{"compound": "FePt2Ni intermetallic", "space_group": "P4/mmm", "system": "uniaxial [001] strain of -1%", "method": "DFT (PBEsol)", "lattice parameter a [angstrom]": 3.824, "lattice parameter c [angstrom]": 3.593, "crystal density [g/cm^3]": 15.95, "mean NN distance [angstrom]": 2.624, "min. Ni–1NN distance [angstrom]": 2.624, "distance from Ni to its farthest first-shell neighbor [angstrom]": 2.704, "experimental value": "unstrained FePt2Ni (ferronickelplatinum, P4/mmm): a = 3.871, c = 3.635 Å, density = 15.39 g/cm³ (calculated from X-ray cell)"}
{"compound": "VFeSb", "space_group": "F-43m", "system": "on the lattice of NbFeSb", "method": "PBE+U", "remark": "doubtful", "Poisson's ratio (Voigt–Reuss–Hill average)": 0.336, "longitudinal sound speed in the polycrystalline material [km/s]": 4.859, "vt (polycrystal) [km/s]": 2.416, "Debye temperature from elastic wave velocities [K]": 311.3}
{"compound": "HfPd5 intermetallic", "space_group": "F-43m", "system": "under 2.5 GPa pressure", "method": "DFT (PBE)", "lattice parameter a [angstrom]": 7.303, "crystal density [g/cm^3]": 12.12, "mean NN distance [angstrom]": 2.727, "min. Hf–1NN distance [angstrom]": 3.028, "distance from Hf to its farthest first-shell neighbor [angstrom]": 3.162, "(V − V0)/V0 [%]": -1.414}
{"compound": "TaW2Mo2 intermetallic", "space_group": "I4/mmm", "method": "DFT (LDA)", "V/N [Å3/atom]": 15.6}